First-principles data

formula  system  functional  remark  result
amorphous InGaZnO4 of low density (4.75 g/cm³)  O atom (bonded to 2 Ga and 2 Zn; 2.82 Å from the defect) at an O vacancy holding one H (charge -1; as H on metal; the missing O was bonded to 1 In, 1 Ga and 1 Zn; nearest metals In at 2.0 Å, Zn at 2.0 Å, Ga at 2.0 Å, Ga at 3.0 Å and Zn at 3.7 Å)  r²SCAN  not checked against measurements; a learned potential made the glass; it may ionize in a larger cell; metals trap two of the electrons, and in HSE06 such forms are almost never as stable as charge +1; without the cell's charged background, about 0.2 eV higher per unit of positive charge; with the core hole its sign may differ  O 1s binding energy shift in the initial-state approximation, relative to the O mean in the pristine film 0.06 eV; initial-state contribution to the O 1s binding energy shift, referenced to the same atom with no defect present -0.01 eV
Ti(C$_2$H$_5$)(CH$_3$)Cl$_2$* → Ti(CH$_3$)Cl$_2$* + C$_2$H$_5$* on the Al-terminated γ-TiAl (110) surface  -  RPBE//rev-vdW-DF2  may include the slab's own magnetism  E$_a$ from the adsorbed reactant 0.59 eV
free pair of neutral scandium and tellurium atoms  lowest electronic state found, relative to the separate atoms  scalar-relativistic LDA  not checked against measurements  interatomic potential energy U(r) at r = 0.6 Å 1039.3 eV; interatomic potential energy U(r) at r = 0.7 Å 610.9 eV; interatomic potential energy U(r) at r = 0.8 Å 384.4 eV; interatomic potential energy U(r) at r = 0.9 Å 253.9 eV; interatomic potential energy U(r) at r = 1 Å 171.4 eV; interatomic potential energy U(r) at r = 1.1 Å 115.7 eV
step in which adsorbed H$_2$O and adsorbed Cl react to give adsorbed HCl and adsorbed OH on Ni(111)  -  harmonic transition-state theory on optB88-vdW//rev-vdW-DF2  the same calculation in rev-vdW-DF2 missed its lab check on barriers  log10 of the forward rate constant in s⁻¹ at 200 °C, per site at unit coverages 0.9; log10 of the forward rate constant in s⁻¹ at 300 °C, per site at unit coverages 3.0; log10 of the forward rate constant in s⁻¹ at 400 °C, per site at unit coverages 4.5; lg(k$_{rev}$/s⁻¹) at 300 °C, site-normalised, unit coverages 11.9
monoclinic ZrO$_2$  ruthenium substitutional on zirconium (Ru$_{\mathrm{Zr}}$), charge -2  r²SCAN  such values missed their lab check, which had only other elements  initial-state Zr 3d core-level binding-energy shift relative to the perfect crystal (single atom 3.9 Å from the defect center, lower value of the 2 inequivalent sites at that distance) -0.59 eV; initial-state Zr 3d core-level shift (CLS, binding-energy scale) from pristine bulk for one atom in the shell 3.9 Å from the defect center, higher in value of the shell's 2 site classes -0.48 eV
the gas-phase reaction ZnMe(Me-amd) → Zn(Me-amd) + Me  Me-amd: N,N'-dimethylacetamidinato  a collision-limit estimate on r2SCAN-D4//PBE0-D3(BJ)  not checked against measurements  upper bound on log10(k∞/s⁻¹) at 200 °C -13.9; upper bound on log10(k∞/s⁻¹) at 300 °C -8.3; upper bound on log10(k∞/s⁻¹) at 400 °C -4.4
amorphous Al2O3 with 7.2 OH per nm²  HfCl4 adsorbed on a full inhibitor layer of acetic acid (bound by AcOH + OH* → C2H3O2* + H2O; 5.4 per nm²), 1.11 nm² cell  r2SCAN+rVV10  one patch of a glass that a learned potential made; the reference layer relaxed to a lower form; the slab has a lower form  d$_{min}$(Hf_molecule–O_inhibitor) 2.19 Å; precursor Hf height above the top non-hydrogen atom of the undisturbed layer 1.0 Å; net charge of the adsorbed molecule by Bader charge analysis -0.09 e
*CH$_2$CHCHCHCHCH → *CH$_2$CHCHCCHCH + *H over Cu(111)  -  rev-vdW-DF2  -  C-H bond length in the transition state (breaking bond) 1.78 Å; imaginary frequency of the transition state (magnitude, rigid slab) 1051 cm^-1; q$_{Bader}$(ads) at the TS -0.89 e; ΔE$_{ZPE}$‡ for the forward reaction -0.18 eV
the aqueous cleavage of the Si-C bond of Si(CH2SiH3)2F-CH2SiH3 (a cluster model of SiC or SiCO) by HF2⁻  3 further explicit waters, etchant at 1 mol/L, direct path with no adduct  ωB97M-V/SMD//B3LYP-D4  this method missed its lab check  E$_{el}$(reactant complex) − E$_{el}$(separated reactants) -27.5 kJ mol⁻¹; electronic energy of the transition state relative to the separated reactants (Si-F forms, Si-C breaks and H transfer) 101.3 kJ/mol; product complex (PC) electronic energy relative to infinitely separated reactants -138.9 kJ mol⁻¹
(41$\bar{5}$2) twin in MoP (WC prototype)  -  GGA-PBEsol  not checked against measurements  work of separation (W$_{sep}$) 3.28 J m-2
reaction Nb(OH)$_2$(g) + e⁻ → Nb(OH)⁻(g) + OH(g)  -  B2GP-PLYP-D3(BJ)//ωB97X-D3(BJ)  not checked against measurements  minimum energy thermochemically required for the reaction at 0 K 5.00 eV
4H-SiC  carbon-on-silicon antisite complexed with an oxygen substitutional on carbon (C$_{\mathrm{Si}}$–O$_{\mathrm{C}}$), in its lowest form at each charge  DD-r2SCAN  not checked against measurements  relaxation volume of the defect with charge +1, electron chemical potential at the VBM -8.0 Å³; ΔV$_{rel}$ (q = +1, E$_F$ = E$_C$) -7.5 Å³; sensitivity of the defect formation energy to biaxial tensile strain in the (001) plane, charge state +1, electron chemical potential at the VBM 100 meV/%; lowest slope of formation energy vs. tensile strain among defect orientations, uniaxial stress along [100], charge +1, Fermi level at the valence band maximum -22 meV/%; strain coefficient of the formation energy (tension positive) for uniaxial loading along [100] with free lateral relaxation, most positive over orientations, charge +1, Fermi level at E$_V$ 164 meV/%